Simulation summary

crystal  space group  expt.  method  calculated band gap E$_g$ [eV]
CaCl$_2$  #225  CaCl2 (Pnnm): band gap = 10.5 eV (single crystal, XPS and quantum yield)  GW (G0W0@LDA)  7.56
YKSTe  #160  -  DFT-HSE06  2.06